## Ga2STe2 (space group Imm2), (100) surface, 6.2 Å film
r2SCAN results
calculated direct gap E_g,dir: 1.781 eV

## SbSe2 (space group C2/m), sheet, 1 layer
TASK results
calculated direct gap E_g,dir: 2.502 eV